| formula | space group | case | theory | remark | result |
|---|---|---|---|---|---|
| CuCdAlS3 | Cm | +1% biaxial strain in the (001) plane | GGA-PBEsol | - | strain energy per atom 1.205 meV atom⁻¹; avg. in-plane stress (+ = tension) 0.960 GPa |
| trigonal Ba2 Br1 H3 | P-3m1, No. 164 | shear strain of +1.5% between the [11-20] and [1-100] directions | LDA | - | calculated VBM–CBM gap 2.1 eV |
| KLiAgVTe4 | I-4 | - | SCAN+rVV10 | - | calculated VBM–CBM gap 0.0 eV |
| Zr2TiAu | P4/mmm | +1.6% biaxial strain in the (100) plane | HSE | doubtful | Fermi-surface average of vF 2.984 10⁵ m/s |
| monoclinic O7 Sb2 Zn2 | C2/m, No. 12 | - | r2SCAN-L | - | hole effective mass mh* harmonically averaged over directions 2.808 m₀ |
| tetragonal F5 Mo1 Na2 O1 | I4mm, No. 107 | - | WC | - | magnetic moment 0.1 Bohr magnetons per atom |
| CdPb2Zn2Se5 | R3m | - | GGA-PBEsol | without LO-TO splitting | top zone-centre optical mode 205 cm-1 |
| tetragonal ordered Mg0.5Zn0.5O | I41/amd, No. 141 | (001) plane strained biaxially by -2.25%, remaining dimensions unchanged | rigid-ion Morse (force field) | - | strain energy per atom 13.66 meV atom⁻¹; avg. in-plane stress (+ = tension) -11.29 GPa |